Simulation summary

Compound, Symmetry, Case, Functional, Remark, Result
Sc2CuS(001) slab, No. 63, 11.2 Å slab, r2SCAN+D3(BJ)-ATM, -, density of states within about 0.2 eV of the Fermi level 0.562 states/eV per atom
CaCo2Sb2, No. 139, -, hybrid DFT (HSE06), -, density of states within about 0.2 eV of the Fermi level 0.377 states/eV per atom; spin polarisation near the Fermi level -50.07 %; largest spin moment on one atom 1.701 μB
ZnSn2Bi(11-20) slab, No. 160, 8.7 Å slab, hybrid DFT (HSE06), doubtful, density of states within about 0.2 eV of the Fermi level 0.371 states/eV per atom
AuNiBi2(10-10) slab, No. 164, 11.3 Å slab, HSEsol+SOC, -, density of states within about 0.2 eV of the Fermi level 0.327 states/eV per atom
AuCu2Zn, -, "(100)-oriented film, thickness ~8 Å, Pd replacing the outermost Au atoms", vdW-DF-cx, doubtful, density of states within about 0.2 eV of the Fermi level 0.387 states/eV per atom
Co3Ni2(11-20) slab, No. 166, 3.7 Å slab, DFT (PBEsol), -, density of states within about 0.2 eV of the Fermi level 1.440 states/eV per atom; spin polarisation near the Fermi level -77.09 %; largest spin moment on one atom 1.919 μB
PdAl2, Fm-3m, "(110) surface, 10.4 Å film", DFT (r2SCAN), -, density of states within about 0.2 eV of the Fermi level 0.428 states/eV per atom
Nb3WC4(11-20) slab, No. 166, 4.7 Å slab, DFT (r2SCAN), -, density of states within about 0.2 eV of the Fermi level 0.538 states/eV per atom
In2GaTe2Se, I4mm, -, v2-sregTM, -, density of states within about 0.2 eV of the Fermi level 0.462 states/eV per atom
Sc5Co, C2/m, "(100) surface, 5.1 Å film", r2SCAN+rVV10, -, density of states within about 0.2 eV of the Fermi level 1.342 states/eV per atom
Mg2YAu2, No. 139, -, WC, -, density of states within about 0.2 eV of the Fermi level 0.524 states/eV per atom
ScNb2Si2(100) slab, No. 127, 13.7 Å slab, hybrid DFT (HSE06), -, density of states within about 0.2 eV of the Fermi level 0.488 states/eV per atom
Ag3Cu4(010) slab, No. 8, 6.9 Å slab, vdW-DF3-opt2, -, density of states within about 0.2 eV of the Fermi level 0.313 states/eV per atom
YbHg, Pm-3m, "(110) surface, 13.0 Å film", DFT (r2SCAN), doubtful, density of states within about 0.2 eV of the Fermi level 2.051 states/eV per atom
ScCoNiGe2, I-4m2, "(100) surface, 5.7 Å film", DFT (r2SCAN), -, density of states within about 0.2 eV of the Fermi level 0.604 states/eV per atom; spin polarisation near the Fermi level -2.54 %; largest spin moment on one atom 1.108 μB
CaRuRhC2(100) slab, No. 119, 14.8 Å slab, DFT (r2SCAN), -, density of states within about 0.2 eV of the Fermi level 0.344 states/eV per atom
MgLaPd4In2(11-20) slab, No. 166, 4.5 Å slab, DFT (r2SCAN), -, density of states within about 0.2 eV of the Fermi level 0.450 states/eV per atom
Co2Cu5(100) slab, No. 12, 8.2 Å slab, DFT (r2SCAN), -, density of states within about 0.2 eV of the Fermi level 0.539 states/eV per atom; spin polarisation near the Fermi level -45.81 %; largest spin moment on one atom 2.003 μB
Ba2IrO6(111) slab, No. 225, 14.0 Å slab, hybrid DFT (HSE06), -, density of states within about 0.2 eV of the Fermi level 0.453 states/eV per atom
Sr2Pt3Zn6(10-10) slab, No. 189, 6.7 Å slab, hybrid DFT (HSE06), doubtful, density of states within about 0.2 eV of the Fermi level 0.352 states/eV per atom
HfMoN2(100) slab, No. 62, 5.4 Å slab, DFT (r2SCAN), -, density of states within about 0.2 eV of the Fermi level 0.378 states/eV per atom
LaCoZn(10-10) slab, No. 189, 18.2 Å slab, DFT (r2SCAN), -, density of states within about 0.2 eV of the Fermi level 0.615 states/eV per atom
In5P3As2, R-3m, -, DFT (r2SCAN), -, density of states within about 0.2 eV of the Fermi level 0.451 states/eV per atom
YbPb(110) slab, No. 123, 10.0 Å slab, DFT (r2SCAN), doubtful, density of states within about 0.2 eV of the Fermi level 1.091 states/eV per atom
CrRh4, No. 87, -, DFT (r2SCAN), -, density of states within about 0.2 eV of the Fermi level 0.897 states/eV per atom; spin polarisation near the Fermi level 26.80 %; largest spin moment on one atom 2.736 μB
SrMnGe(100) slab, No. 129, 6.0 Å slab, DFT (r2SCAN), -, density of states within about 0.2 eV of the Fermi level 0.445 states/eV per atom; spin polarisation near the Fermi level 20.81 %; largest spin moment on one atom 3.004 μB
LaNiAs2(100) slab, No. 129, 5.9 Å slab, HSE12, -, density of states within about 0.2 eV of the Fermi level 0.412 states/eV per atom
IrSn2, -, "(311)-oriented film, thickness ~8 Å, Ga replacing the outermost Sn atoms", DFT (r2SCAN), -, density of states within about 0.2 eV of the Fermi level 0.533 states/eV per atom
BaSrMgPd(11-20) slab, No. 160, 11.4 Å slab, DFT (PBEsol), -, density of states within about 0.2 eV of the Fermi level 0.661 states/eV per atom
ScAu8Ga2(010) slab, No. 2, 9.8 Å slab, hybrid DFT (HSE06), -, density of states within about 0.2 eV of the Fermi level 0.253 states/eV per atom
HfTi2N2, Immm, "(100) surface, 7.7 Å film", DFT (PBEsol), -, density of states within about 0.2 eV of the Fermi level 0.843 states/eV per atom
TiTaMo2, No. 63, -, DFT (PBEsol), -, density of states within about 0.2 eV of the Fermi level 1.226 states/eV per atom; shear modulus (Hill average) 46.66 GPa; Young's modulus (Hill average) 130.5 GPa; Poisson's ratio (Hill average) 0.398; longitudinal speed of sound in a polycrystal 5.006 km/s; transverse speed of sound in a polycrystal 2.057 km/s